First-principles data

HISS predicts that an O vacancy plus 2 extra F atoms near the interface between (001)-oriented bixbyite In2O3 and an amorphous Al2O3 overlayer (in bixbyite In2O3, 0.0 Å from interface 1) (remark: one site in one model; shallow levels aren't counted) has an energetically favored defect charge across the full bandgap of bixbyite In2O3 of 0.00 e.